With PBEsol, we obtain for SmAuGe (space group Cmc21) (-3% biaxial strain in the (0001) plane) a calculated electronic band gap of 0.00 eV.
Calculations on InGa$_6$As$_5$Bi$_2$ (space group Imm2) with HLE17 yield a calculated electronic band gap of 0.00 eV.
Calculations on BaAl$_2$TiO$_6$ (space group P4/mmm) (cell parameters taken from BaAl$_2$HfO$_6$) with evGW0@r2SCAN yield a calculated electronic band gap of 1.53 eV.
Calculations on Ge2H6O2Se (space group Cmcm) (on the lattice of Ge2H6O2S) with r2SCAN+D3(BJ)-ATM yield a calculated electronic band gap of 2.95 eV.
With PBEsol, we obtain for Ni$_5$GaP (space group P4/mmm) (+2% equibiaxial strain in (100), other strain components zero) a calculated electronic band gap of 0.00 eV.
With PBEsol, we obtain for Sb2AsTe (space group C2/m) (+1.5% shear strain between [010] and [100]) a calculated electronic band gap of 0.00 eV.
Calculations on Ba$_4$As$_2$S (space group Fd$\bar{3}$m) (cell parameters taken from Ba$_4$P$_2$S) with PBEsol+D3(BJ) yield a calculated electronic band gap of 0.90 eV.
Calculations on Al₅GaInN₇ (space group R3m) with HSE06 yield a calculated electronic band gap of 2.60 eV.
With TASK, we obtain for CrAu$_2$ (space group Pnma) (at 12 GPa) a calculated electronic band gap of 0.00 eV.
Calculations on NaBaLaBr6 (space group P3) (+1% biaxial strain in the (0001) plane, other dimensions held) with HSE06 yield a calculated electronic band gap of 5.18 eV.
Calculations on Y₂CoWO₆ (space group R3̄) (FM ordering) with r2SCAN+rVV10 yield a calculated electronic band gap of 0.55 eV.
With PBEsol+DMFT, we obtain for Ti$_2$Pd$_5$Cu (space group I4/mmm) a calculated electronic band gap of 0.00 eV.